First-principles data

Q: What does DFT-r2SCAN give for Zr4AlSnC2 [No. 187]?
A: The E_f is -0.82 eV atom⁻¹.

Q: What does DFT-r2SCAN give for a neutral selenium vacancy defect (Vac_Se) in chalcopyrite AgGaSe2 [No. 122] (Se-rich)?
A: The defect formation energy is 2.54 eV.